Computed values

compound & symmetry & system & method & remark & result \\
\hline
tetragonal TiAl$_{3}$ & I4/mmm, #139 & Pd diffusion by exchange with a vacancy, substitutional on the Al site, paired with V_Al & RPBE on r2SCAN geometries & the same calculation in r2SCAN missed its lab check & Q at fixed vacancy concentration 0.96 eV \\
adsorbed CH$_{3}$C on Si-terminated NbSi$_{2}$(10$\bar{1}$2) & - & - & RPBE//rev-vdW-DF2 & the same calculation in rev-vdW-DF2 missed its lab check & reaction energy of formation from gaseous CH$_{4}$ and gaseous H$_{2}$ 2.03 eV \\